Calculated properties

| formula | symmetry | system | measured | functional | calculated electronic band gap [eV] |
|---|---|---|---|---|---|
| Ta₂BaK₂O₇ | I4/mmm | - | - | DD-RSH-CAM | 5.1 |
| In₂MnS₂Se₂ | C2 | parallel magnetic moments | - | HSE06 | 1.9 |
| ZnN₆ | C2 | (001)-plane biaxial strain: -1% | - | HSE06 | 5.1 |
| NbZr₂CrN₄ | I4̄m2 | FM state | - | OFR2 | 0.0 |
| GaNi₆Mn | P4/mmm | - | - | rMS-RPBEl | 0.0 |
| HfSn3O8 | Cmmm | -2.25% biaxial strain in the (100) plane | - | LDA | 2.1 |
| C₇H₈N₄S | P2₁ | - | - | GW (G₀W₀@r²SCAN) | 4.9 |
| Ir2PbGa2 | P63/mmc | - | - | r²SCAN | 0.0 |
| Ba₂KO₆I | R3̄ | - | - | r²SCAN50 | 8.4 |
| CuRh₂Ge | Fm3̄m | - | - | HSE06 | 0.0 |
| Be₄KAs₃ | P4/mmm | - | - | GW (G₀W₀@HSE06) | 1.4 |
| B₅P₂AsSb₂ | P1 | P1-ordered, unlike-pair fraction 67% | - | TASK | 1.2 |
| KH₂I | P2₁/m | - | - | DSH | 7.6 |
| BiAu₃Se₄ | C2/m | - | - | HSE06 | 0.0 |
| tin monosulfide | Pm3̄m | - | SnS (phase not stated): band gap 1.1 eV (indirect, bulk) | LDA | 0.0 |
| Na2TiWN4 | I-4 | - | - | WC | 2.5 |